Relaxed structures from a DFT study of the gas-phase abstraction Rh(Me-amd)(CO)2 + CH3 → Rh(CH3NC(CH2)NCH3)(CO)2 + CH4; Me-amd: N,N'-dimethylacetamidinate

They can include metastable forms and fragments. Learned potentials proposed many of the starting structures.

The reactants' complex (7 C, 12 H, 2 N, 2 O and 1 Rh atoms, doublet), relaxed in ωB97X-D3(BJ):
24
pbc="F F F"
Rh -0.837 1.403 -0.905
C -0.946 -1.785 -1.549
H -1.797 -1.65 -2.232
H -0.292 -2.557 -1.991
H -1.339 -2.174 -0.591
N -0.256 -0.521 -1.404
C 0.827 -0.389 -0.642
C 1.565 -1.53 -0.005
H 2.626 -1.285 0.14
H 1.12 -1.73 0.984
H 1.486 -2.443 -0.608
N 1.12 0.896 -0.456
C 2.078 1.33 0.537
H 3.082 0.914 0.343
H 2.165 2.425 0.494
H 1.786 1.054 1.567
C -0.929 3.157 -0.269
O -0.951 4.221 0.147
C -2.628 1.407 -1.437
O -3.722 1.366 -1.761
C -1.027 -0.534 2.401
H -1.198 0.146 1.561
H -1.546 -1.494 2.444
H -0.388 -0.228 3.232
